Simulation summary

- alpha-Al2O3, nitrogen on the oxygen site neighboring the copper interstitial, spin-1 center in the +2 charge state, symmetry close to C1: PBEsol on HSE06 geometries net spin on all the Al atoms 0.03 electrons, net spin on all the Cu atoms 0.81 electrons, net spin on all the N atoms 0.36 electrons, net spin on all the O atoms 0.81 electrons